Computed values

[rev-vdW-DF2] tricarbonyl(2,3-dimethylbutadiene)ruthenium adsorbed on Ru(0001), with a quarter layer of O in hcp hollows (2×2), non-dissociative adsorption, θ = 0.99 nm⁻² (remark: at best metastable, as a reacted form is lower in r2SCAN+rVV10): shortest bond from adsorbate Ru to surface Ru = 2.73 Å